Calculations on the band of the torsion of OH bonded to Si (the lower in wavenumber of 2 such; one mode per cell) at the reacting site after the step O-H* + SiMe3(NMe2) → O-SiMe2(NMe2)* + CH4 on a-SiO$_{2}$ with 4.1 surface OH sites per nm² (lateral cell size 1.5 nm²) with rev-vdW-DF2 (remark: such values missed their lab check in r2SCAN+rVV10; one small patch, and a learned potential made the glass; the product may have lower forms) yield a harmonic wavenumber of 789 cm-1.
Calculations on the band of the Si-H stretch of SiH bonded to Ge and two Si (one mode per cell) at the reacting site after the step GeH4(g) → GeH3* + H* (at the two atoms of one dimer (bare Si and bare Ge)) on Si (001) (2×1 phase, H-capped elsewhere) (lateral cell size 2.4 nm²) with r2SCAN+rVV10 (remark: the product may have lower forms) yield a harmonic wavenumber of 2158 cm-1, an anharmonic wavenumber (Morse estimate) of 2075 cm-1 and a harmonic wavenumber with D in place of H of 1552 cm-1.
With ωB97X-D3(BJ), we obtain for gaseous IrBr3⁻ (doublet, anion of: iridium tribromide) (remark: a ground state's spin is unsure) a harmonic wavenumber (mode 1 of 6 in ascending order) of 44 cm-1, a harmonic wavenumber (mode 2 of 6 in ascending order) of 68 cm-1, a harmonic wavenumber (mode 3 of 6 in ascending order) of 86 cm-1, a harmonic wavenumber (mode 4 of 6 in ascending order) of 219 cm-1, a harmonic wavenumber (mode 5 of 6 in ascending order) of 255 cm-1 and a harmonic wavenumber (mode 6 of 6 in ascending order) of 276 cm-1.
Calculations on the band of the rock of CH3 bonded to N (the highest in wavenumber of 3 such; 3 modes per cell) at the reacting site after the step N-H* + Hf(NMe2)4 → N-Hf(NMe2)3* + HNMe2 on (0001)-oriented β-Si$_{3}$N$_{4}$ with 6.0 NH$_{2}$ and 6.0 NH surface species per nm² (lateral cell size 1.5 nm²) with rev-vdW-DF2 (remark: such values missed their lab check in r2SCAN+rVV10; the product may have lower forms) yield a harmonic wavenumber (intensity-weighted mean) of 1221 cm-1.
With r2SCAN+rVV10, we obtain for the band of the bend of CH bonded to two C (the 6th highest in wavenumber of 9 such; 3 modes per cell) at the reacting site after the step OH* + aniline → NHPh* + H2O on hydroxylated monoclinic HfO2(-111), with 2.3 terminal OH and 2.3 bridging OH per nm² (1.3 nm² cell) (remark: such values missed their lab check in r2SCAN+rVV10; the product may have lower forms) a harmonic wavenumber (intensity-weighted mean) of 1005 cm-1 and a harmonic wavenumber with D in place of H of 877 cm-1.
With RPBE at r2SCAN's lattice, we obtain for a nearest-neighbor $\mathrm{S_{C}}$–$\mathrm{O_{C}}$ pair in 4H-SiC (4H polytype, charge +2, C1 symmetry, local vibrational mode: the only one, in a phonon gap) (remark: its lab check passed, but had no case like this) a harmonic wavenumber of 656 cm-1.
Calculations on gaseous BeH2⁺ (doublet, in loosely held pieces, cation of: beryllium dihydride) with ωB97X-D3(BJ) yield a harmonic wavenumber (mode 1 of 3 in ascending order) of 639 cm-1, a harmonic wavenumber (mode 2 of 3 in ascending order) of 714 cm-1 and a harmonic wavenumber (mode 3 of 3 in ascending order) of 4078 cm-1.
With r2SCAN+rVV10, we obtain for the band of the torsion of OH bonded to Ge (the lower in wavenumber of 2 such; one mode per cell) at the reacting site after the step O-H* + SiMe3(NMe2) → O-SiMe3* + HNMe2 on Ge(100)-(2×1) with coadsorbed OH and H (one pair per dimer, all OH along one edge of the dimer row) (lateral cell size 1.3 nm²) (remark: the product may have lower forms) a harmonic wavenumber of 396 cm-1 and a harmonic wavenumber with D in place of H of 292 cm-1.
With RPBE at r2SCAN's lattice, we obtain for N on O's site next to Si on In's site in bixbyite In2O3 in Ia-3 (charge 0, C1 symmetry, local vibrational mode: the 3rd highest of 7 found about its light atoms) (remark: its lab check passed, but had no case like this; the structure may be metastable in r2SCAN) a harmonic wavenumber of 693 cm-1.
Calculations on a nearest-neighbor $\mathrm{H_{i}}$–$\mathrm{H_{i}}$ pair in corundum (Al$_{2}$O$_{3}$) (charge +2, C1 symmetry, local vibrational mode: the highest of 6, mainly a stretch of O-H) with r²SCAN (remark: rough, as the stretch pulls hard on its neighbours) yield a harmonic wavenumber of 3257 cm-1, a harmonic wavenumber (D in place of H at both of the defect's H) of 2373 cm-1 and a harmonic wavenumber (¹⁸O in place of ¹⁶O at an O 0.99 Å from the defect's H) of 3247 cm-1.
Calculations on the band of the torsion of NH2 bonded to Ga (mixed with the Ga-N stretch of NH2 bonded to Ga; the 2nd highest in wavenumber of 4 such; 2 modes per cell) on GaN(0001) with a full mixed monolayer on the first-layer Ga atoms (75% NH$_{2}$, 25% NH$_{3}$) (lateral cell size 1.0 nm²) with rev-vdW-DF2 (remark: the slab has an unscreened polarization field) yield a harmonic wavenumber (intensity-weighted mean) of 512 cm-1.
Calculations on gaseous TiH2⁺ (quartet, rearranged, cation of: titanium dihydride) with ωB97X-D3(BJ) yield a harmonic wavenumber (mode 1 of 3 in ascending order) of 969 cm-1, a harmonic wavenumber (mode 2 of 3 in ascending order) of 1231 cm-1 and a harmonic wavenumber (mode 3 of 3 in ascending order) of 4016 cm-1.